Calculated properties

We ran PBE0-D3(BJ)//ωB97X-D3(BJ) on the gas-phase conversion of B(CH3)3 to B(CH3)2(SCH3) via protonolysis by CH3SH with release of CH4 (remark: the same calculation in ωB97M-V missed its lab check on activation energies) and found that its activation enthalpy at 298 K (from separated reactants, singlet path) is 65.2 kJ/mol.